Calculated properties

formula  space group  case  functional  remark  substitutional energy [eV]
Pb5 S3 Se3 Sn1  P1  Br-for-S substitution (next to 5 Pb and 1 Sn), 1 of 6 replaced  DFT-PBEsol  doubtful  0.04
Au4 K1 Sn2  I4/mcm  Na-for-K substitution, 1 of 4 replaced  DFT-r2SCAN  doubtful  0.33